| formula | symmetry | case | theory | remark | result |
|---|---|---|---|---|---|
| thermally activated (plasma-free) ALD of Mo3Si on Mo3Si(110) with Si termination, half-cycles in the order MoI4, SiH3Cl | - | doses: 10 Pa for 2 s then 100 Pa for 10 s, with 5 s purges | a mean-field microkinetic model on RPBE//rev-vdW-DF2 (worse than guessing on published processes) | this model missed its lab check; growth from the precursor alone may be false; some by-products' volatility is assumed; unlimited, CVD-like growth from an endless supply of gas, off the film's composition | net Mo gain per ALD cycle at a substrate temperature of 300 °C 1500 atoms/nm²; net Si gain per ALD cycle at a substrate temperature of 300 °C 2900 atoms/nm²; net Mo gain per ALD cycle at a substrate temperature of 400 °C 18000 atoms/nm²; net Si gain per ALD cycle at a substrate temperature of 400 °C 36000 atoms/nm² |
| SiH3CH2CHCH2(a) → CH2CHCH2(a) + SiH3(a) at the Si-terminated CoSi2(111) surface | - | - | RPBE//rev-vdW-DF2 | the reactant is unbound in this method, so this means little | reaction barrier measured from the adsorbed reactant 1.42 eV |
| amorphous In2O3 | - | O atom (bonded to 4 In at 2.14 to 2.24 Å), defect-free, quenched sample 3 | r²SCAN with semicore states | such values missed their lab check; a learned potential made the glass | C_Q(¹⁷O) -1.67 MHz |
| O2 adsorbate on the Hf/N-terminated HfN(100) facet | - | - | detailed balance with unit sticking on optB88-vdW//rev-vdW-DF2 | the same calculation in rev-vdW-DF2 missed its lab check on binding energies; the program warned about an electronic state | log10 of the rate constant for desorption in s⁻¹ at 200 °C -29.5; log10 of the rate constant for desorption in s⁻¹ at 300 °C -21.4; log10 of the rate constant for desorption in s⁻¹ at 400 °C -15.8 |
| low-density amorphous structure of InGaZnO4 at 5.53 grams per cubic centimetre | - | O atom (bonded to 2 In and 1 Ga; 2.93 Å from the defect) at an O vacancy (charge +2; the missing O was bonded to 1 In and 3 Zn; nearest metals Zn at 2.1 Å, In at 2.2 Å, Zn at 2.7 Å, Zn at 2.8 Å and Ga at 3.3 Å) | LAK on r²SCAN geometries | such values missed their lab check; a learned potential made the glass | C_Q(¹⁷O) 4.80 MHz |
| Cu | Fm-3m, no. 225 | O hopping between interstitial positions, at 1 bar O2, assuming a dilute solution and no compound formation | r²SCAN+rVV10 + harmonic transition-state theory on rescaled r²SCAN geometries and vibrations | the same calculation in r2SCAN missed its lab check on diffusivities | base-10 logarithm of the permeability in atoms per meter per second at 100 °C 8.6; base-10 logarithm of the permeability in atoms per meter per second at 400 °C 12.8; base-10 logarithm of the permeability in atoms per meter per second at 800 °C 14.8 |
| wz-GaN with a cation-site Sc concentration of 8.33% | - | (0001) growth plane, -1% biaxial strain, disorder represented by a single quasi-random Ga44Sc4N48 supercell | DFT-PBEsol | not checked against measurements | kt^2 1.6 % |
| a-In–Ga–Zn–O with cation ratio In:Ga:Zn = 2:1:1 | - | In atom (neighbours O at 2.07, 2.09, 2.10, 2.17 and 2.38 Å; nearest metal Ga at 3.17 Å; 2.52 Å from the defect) at an O vacancy (charge +1; the missing O was bonded to 2 In and 2 Zn; nearest metals Zn at 1.9 Å, Zn at 2.0 Å, In at 2.4 Å, In at 2.5 Å and Ga at 3.3 Å) | LAK on r²SCAN geometries | not checked against measurements; a learned potential made the glass; it may ionize in a larger cell; the isotropic part lacks core polarization; this form is never the stable one in HSE06 | isotropic hyperfine interaction with the indium-115 nucleus 163 MHz; smallest-magnitude principal value of the ¹¹⁵In hyperfine tensor 161 MHz; principal ¹¹⁵In hyperfine coupling constant of intermediate magnitude 162 MHz; principal hyperfine parameter Aii of ¹¹⁵In (largest in magnitude) 165 MHz |
| hydroxylated monoclinic ZrO2(-111), with 4.5 bridging OH per nm² | - | reaction Hf(NEtMe)4 → Hf(NEtMe)3* + NEtMe* (with further changes of bonds; Hf(NEtMe)4 = tetrakis(ethylmethylamido)hafnium), 1.33 nm² cell, gas at 10 Pa | transition-state theory on ωB97M-V//r²SCAN+rVV10 | r2SCAN+rVV10 missed its lab check on sticking probabilities; a higher saddle may lie on the way; an upper limit; no saddle was found | log10 of the reaction probability per impingement at T = 250 °C 0.0 |
| Ta(CH3)2(NH2)Cl2/ε-TaN(10-11) (N-terminated surface) | - | - | rev-vdW-DF2 | some starts fell apart, so it may be short-lived | shortest Ta–N bond length between adsorbate and surface 2.22 Å; shortest Ta_ads–Ta_surf distance 2.93 Å; shortest C–Ta bond length between adsorbate and surface 2.37 Å; shortest H–Ta bond length between adsorbate and surface 2.11 Å; shortest Cl–Ta bond length between adsorbate and surface 2.42 Å; shortest N–Ta bond length between adsorbate and surface 2.16 Å |
| bare molybdenum(110) | - | Mo(C6H6)2 adsorbed, 1.12 nm² surface unit cell | optB88-vdW//r²SCAN+rVV10 | not checked against measurements; a structure isn't fully relaxed; crowded by its periodic images; the adsorbed molecule has a nearly broken bond | adsorption energy for molecular (undissociated) adsorption, negative if favourable -3.71 eV |
| wurtzite ZnO | P63mc | Rh on Zn's site, net spin 1 μB at charge +2 and 2 μB at charge +1 | DD-r²SCAN | such barriers missed their lab check, and real ones can be far lower | electron capture barrier from Marcus theory (initial charge state +2) 0.41 eV; hole capture barrier from Marcus theory (initial charge state +1) 0.00 eV |
| SiO2/Si(111) stack | - | Si atom (bonded to 4 O at 1.59 to 1.64 Å; 5.4 Å into the amorphous SiO2 from the interface) in a stack | HSE06 ΔSCF | atoms' shifts narrowly missed their lab check; one small model of the interface; the frozen core made Si's shifts 12% too large in test molecules; includes this model's interface dipole | silicon 2p binding energy minus its average over the interior of the Si layer 4.07 eV |
| polar orthorhombic (Pca21) Hf0.5Zr0.5O2 with Lu on 6.25% of the cation sites and compensating vacancies on 1.56% of the O sites | - | (111) film at -2% biaxial strain, one quasi-random Hf15Zr15Lu2O63 cell, single domain, axis 1 the long one and 3 along the polarization as counted from fluorite | DFT-PBEsol | not checked against measurements | C44 82 GPa; C55 85 GPa; C66 120 GPa |
| gas-phase negative ion formation via e⁻ + SbFCl → SbCl⁻ + F | - | - | r²SCAN-D4//ωB97X-D3(BJ) | not checked against measurements | Eth (thermochemical, 0 K) 2.93 eV |
| indium zinc oxide (amorphous, 2 In per 1 Zn) | - | O atom (bonded to 4 In; 3.86 Å from the defect) at an O vacancy (charge 0; the missing O was bonded to 2 In and 2 Zn; nearest metals In at 1.7 Å, Zn at 2.2 Å, In at 2.4 Å, Zn at 2.6 Å and Zn at 3.3 Å) | DFT (r2SCAN) | not checked against measurements; a learned potential made the glass; with the core hole its sign may differ | initial-state O 1s binding energy relative to the average for oxygen in the defect-free film 0.27 eV; ΔEB(O 1s, initial state) with respect to the same site in the defect-free cell 0.17 eV |
| GaN | - | P replacing N, ground-state structure at each charge state q | hybrid DFT (HSE06) | not checked against measurements | formation energy relative to the unstrained crystal at -1.5% hydrostatic volume strain, defect charge 0 274 meV; formation energy relative to the unstrained crystal at +1.5% hydrostatic volume strain, defect charge 0 -266 meV; E_form(ε_biax = -2%) − E_form(ε_biax = 0), (001) plane, q = 0 540 meV; E_form(ε_biax = +2%) − E_form(ε_biax = 0), (001) plane, q = 0 -513 meV; change in defect formation energy at -1% strain under uniaxial stress along [100] for charge state 0, most favorable orientation 89 meV; change in defect formation energy at +1% strain under uniaxial stress along [100] for charge state 0, most favorable orientation -90 meV |
| aqueous-phase scission of the indium–phosphorus bond in InCl2(H2O)-PH2 (a molecular model for InP) by the OH⁻ ion | - | 3 additional explicit water molecules, 1 M etchant, hydrolysis | PBE0-D3(BJ)/SMD//B3LYP-D4 | this method missed its lab check; includes the metal's uptake of water; the metal may hold too few waters | G(reactant complex) − G(separated reactants) at 25 °C -40.4 kJ/mol; Gibbs energy of the first transition state relative to the separated reactants (3 H transfers, 25 °C) 54.9 kJ/mol; ΔG(intermediate) vs. separated reactants (bond intact, no new ligand on the metal except H2O, 25 °C) 2.1 kJ/mol; free energy of the second transition state (In–P bond breaking) relative to the isolated reactants at 25 °C 10.5 kJ/mol; Gibbs energy ΔG of the post-reactive complex relative to the reactants at infinite separation (25 °C) 2.0 kJ/mol |
| bilayer of GaSe-type Ga2SSe (Se-Ga-Ga-S from the bottom) on H-MoTe2 with its upper layer shifted 5/6 of the cell's long diagonal from AbA AccA stacking | - | sites lettered from the bottom, anions in capitals, strained to a common lattice, AbA BaaB is at 1/3 | r²SCAN+rVV10 | not checked against measurements | energy relative to AbA BaaB stacking 48.34 meV per unit cell; van der Waals gap (distance between facing atomic planes) 3.830 Å; electrostatic potential step Δφ across the slab (vacuum above minus below) -183.8 mV |
| TS2 (WO2(OH)-OWO2OH + H2SO4, W–O cleavage, WO3 cluster model, aq.) | - | 3 further explicit waters, etchant at 1 mol/L, its parts already together, a path on which the metal first binds the new group; at this point: W-O forms | ωB97M-V/SMD//B3LYP-D4 | - | W(central)–O(leaving) Wiberg index 0.68; IAO partial charge of the central W 2.08 e; IAO atomic charge on the departing O atom -0.79 e; WBI of the forming W–O bond 0.04 |
| free pair of neutral helium and lead atoms | - | lowest state found, V(r)/(Z_1Z_2e²/4πε_0r) | scalar-relativistic r²SCAN | not checked against measurements; lacks spin-orbit coupling, which matters here | screening function of the repulsive pair potential at 2 Å 0.000390; screening function of the repulsive pair potential at 2.2 Å 0.000172; screening function of the repulsive pair potential at 2.4 Å 6.51e-05; screening function of the repulsive pair potential at 2.6 Å 1.62e-05 |
| Ge | - | substitutional Rh, total spin moment of 0 μB in the +1 charge state and 1 μB in the 0 charge state | hybrid DFT (HSE06) | such energies were too low in their lab check | vertical emission energy for radiative capture of an electron by the defect in charge state +1 0.44 eV; Franck-Condon photoionization energy for electron release from charge 0 0.65 eV; photon energy of vertical emission on hole capture at charge 0, if radiative 0.14 eV; Franck-Condon photoionization energy for hole release from charge +1 0.35 eV |
| a-In–Ga–Zn–O with cation ratio In:Ga:Zn = 1:3:6 | - | O atom (bonded to 1 Ga and 3 Zn at 1.93 to 2.09 Å), quenched structure 1, no defects | HSE06 on r²SCAN geometries | such values missed their lab check; a learned potential made the glass; the sign means little, as η is near 1 | C_Q(¹⁷O) -1.24 MHz |
| NO on W(110) bearing a (2×1) half layer of O at threefold sites | - | undissociated, 0.88 molecules/nm² | r²SCAN+rVV10 | - | surface deformation energy 0.24 eV; adsorbate preparation energy 2.47 eV; interaction energy (E_int) of the distorted fragments, adsorbate and surface -5.76 eV; ΔEc,nl on adsorption (nonlocal dispersion term) -0.25 eV; adsorption-induced change in zero-point energy 0.05 eV; highest harmonic vibrational frequency of the adsorbate 757 cm-1 |